Calculated properties

We ran transition-state theory on rev-vdW-DF2//r2SCAN+rVV10 on the reaction Mo(CO)6 → Mo(CO)5* + CO at a full inhibitor layer of benzotriazole (bound by benzotriazole + OH* → C6H4N3* + H2O; 3.6 per nm²) on amorphous Al2O3 with 7.2 OH per nm² (1.11 nm² cell, gas at 10 Pa) (remark: not checked against measurements; from a constrained structure, not a true saddle; one patch of a glass that a learned potential made; the slab has a lower form; with estimated vibrations) and found that its log10(k/s⁻¹) from the adsorbed state at 250 °C is -46.8.
We ran HSE06-D3(BJ)//r2SCAN+rVV10 with a ωB97M-V cluster correction on the etch step (*Si)2(*SiCl)SnCl + HCl(g) → (*Si)2SnCl2 + *SiHCl (HCl breaking the Sn-Si dimer bond; Sn in place of the reacting Si atom) on Cl-terminated Si(100)-(2×1) (one Cl per dimer atom) (1.18 nm² surface cell) (remark: r2SCAN+rVV10 missed its lab check on barriers) and found that its activation energy Ea with respect to the adsorbed reactant state is 1.93 eV, its transition-state energy relative to the separated reactants is 1.75 eV and its reverse activation barrier is 1.60 eV.
When an In atom (bonded to 4 O; 3.39 Å from the defect) at an O vacancy (charge 0; the missing O was bonded to 1 In, 1 Ga and 1 Zn; nearest metals Zn at 2.2 Å, In at 2.2 Å, Ga at 2.6 Å, Zn at 3.2 Å and Zn at 3.3 Å) in amorphous InGaZnO4 of low density (5.53 g/cm³) is calculated with r2SCAN meta-GGA (remark: such values missed their lab check, which had only other elements; a learned potential made the glass; it may ionize in a larger cell; the sign means little, as η is near 1), the ¹¹⁵In NQCC (C_Q) is 283 MHz and the asymmetry parameter of the nuclear quadrupole interaction is 1.
We ran r2SCAN+rVV10//rev-vdW-DF2 on Ti(HCl)(NH2)CpCl2 adsorbed on N/Ti-terminated TiN(100) (remark: the same calculation in rev-vdW-DF2 missed its lab check; some starts fell apart, so it may be short-lived) and found that its formation energy referenced to solid Ti and gas-phase CH4, HCl, NH3 and H2 is -0.79 eV.
We ran ωB97M-V//ωB97X-D3(BJ) on the gas-phase dissociation AlCl2(OH)⁺ → AlCl2 + OH⁺ (remark: not checked against measurements) and found that its energy of dissociation at 0 K is 7.23 eV.
We ran r2SCAN meta-GGA on amorphous gallium zinc oxide (Ga:Zn = 5:1 in atomic ratio) with interstitial hydrogen (Fermi level at the conduction band edge, relative to ½H2) (remark: a learned potential made the glass; not checked against measurements; some of its traps are shallow in r2SCAN, and may ionise in a larger cell) and found that its site-to-site standard deviation of the formation energy in charge state -1 is 0.29 eV.
We ran r2SCAN meta-GGA on decohesion at a (111) layer of titanium atoms substituting for aluminum in Al (space group Fm-3m, cubic) (3.63 Ti atoms/nm² (1 per 4 primitive surface cells), charge-neutral supercell, cleaved between atomic layers 2.30 Å apart) and found that its traction at a rigid opening displacement of 0.25 Å is 11.6 GPa, its traction at a rigid opening displacement of 0.45 Å is 14.9 GPa, its traction at a rigid opening displacement of 0.52 Å is 15.2 GPa, its traction at a rigid opening displacement of 0.65 Å is 14.7 GPa, its traction at a rigid opening displacement of 0.9 Å is 12.2 GPa and its traction at a rigid opening displacement of 1.4 Å is 7.30 GPa.
We ran optB86b-vdW on a SnS2 bilayer with antiparallel layers shifting laterally from AbC AcB to AbC BaC stacking order (at 4 GPa vertical pressure, sites listed from the bottom up, capitals for anions) (remark: not checked against measurements; sensitive to the choice of valence shells) and found that its shear domain wall energy (Frenkel-Kontorova model) is 1.288 eV/nm, its tensile-type domain boundary energy (Frenkel-Kontorova) is 2.087 eV/nm and its Frenkel–Kontorova soliton width for a tensile wall is 3.23 nm.
We ran r2SCAN+rVV10 on a surface Si atom (bonded to 3 O, and to C of the adsorbate; 1.9 Å below the adsorbate-free surface's top heavy atom) beside reacted C2H4 (turned into C3H7 (with CH3 from the slab, on Si)) on CH3-terminated amorphous SiO2 (4.1 Si-CH3 nm⁻²) (θ = 0.69 nm⁻²) (remark: one small patch, and a learned potential made the glass; other products may be lower) and found that its minimum Si–O bond length is 1.62 Å, its longest Si–O bond length is 1.66 Å and its Si–C bond length to the adsorbate is 1.85 Å.
When the gas-phase reaction MoOBr3 → MoBr3 + O is calculated with PBE0-D3(BJ) (remark: not checked against measurements), the bond-breaking enthalpy at 298 K is 571.7 kJ/mol and the ΔS(298 K, 1 bar) for the reaction is 131 J/(mol K).
When C on N's site next to P on Si's site in β-Si3N4 (space group P63/m) (charge +1, spin 1/2, on the N site with 3 Si at a mean 1.73 Å, about Cs symmetry, nucleus: Si with 3 N at 1.72 to 1.73 Å and 1 C at 1.84 Å, 1.84 Å from the atom with the most spin, mean of 2 alike) is calculated with HSE06 hybrid DFT (remark: the isotropic part lacks core polarization), the ²⁹Si Fermi contact term is 33.5 MHz and the anisotropic HF interaction constant b for ²⁹Si (defined by A∥ = a + 2b) is 0.93 MHz.
We ran r2SCAN+rVV10 on a rutile TiO2/GeO2 (100) superlattice (fully relaxed P2/m cell, repeat of 3 + 1 cation layers) (remark: not checked against measurements) and found that its oxygen character of the valence-band-edge states is 0.98, its fraction of Ti character at the bottom of the conduction band is 0.86, its fraction of Ge character at the bottom of the conduction band is 0.07 and its fraction of O character at the bottom of the conduction band is 0.07.
When the reaction Ru(tmm)(CO)3 → Ru(tmm)(CO)2* + CO* (Ru(tmm)(CO)3 = tricarbonyl(trimethylenemethane)ruthenium) at a full inhibitor layer of isopropanol (bound by iPrOH → C3H7O* + ½ H2; 3.8 per nm²) on clean Ru(0001) surface (1.57 nm² periodic slab, gas held at 10 Pa) is calculated with transition-state theory on optB88-vdW//r2SCAN+rVV10 (remark: not checked against measurements; from a constrained structure, not a true saddle; the inhibitors move aside, over an unknown barrier; the rate leaves out the wait in a deeper state, so may be far too fast; the top may be a constrained point on the way into the layer; with estimated vibrations), the log10(k/s⁻¹) from the adsorbed state at 250 °C is -0.4.
We ran TASK on missing N atom near the interface of a Si3N4 film on Si(001) (2.1 Å deep in the a-Si3N4 layer measured from interface 1, bonded to 3 Si) (remark: one site in one model; shallow levels aren't counted) and found that its thermodynamically stable charge state with the Fermi level at the Si valence band maximum is 1 e and its stable charge state at the Si CBM is 0.00 e.
We ran B2GP-PLYP-D3(BJ)//ωB97X-D3(BJ) on the gas-phase electron-impact dissociative ionization OsOCl4 + e⁻ → O⁺ + OsCl4 + 2e⁻ (remark: not checked against measurements; a ground state's spin is unsure) and found that its thermodynamic energy threshold E_thr at 0 K is 18.80 eV.
We ran rev-vdW-DF2 on SiH3N(CH3)2/Mo(321) (remark: this method missed its lab check on binding energies; some starts fell apart, so it may be short-lived) and found that its adsorption Gibbs free energy ΔG_ads(T, p) at T = 200 °C and p = 10 Pa, harmonic approximation is -1.59 eV, its adsorption Gibbs free energy ΔG_ads(T, p) at T = 300 °C and p = 10 Pa, harmonic approximation is -1.29 eV and its adsorption Gibbs free energy ΔG_ads(T, p) at T = 400 °C and p = 10 Pa, harmonic approximation is -0.99 eV.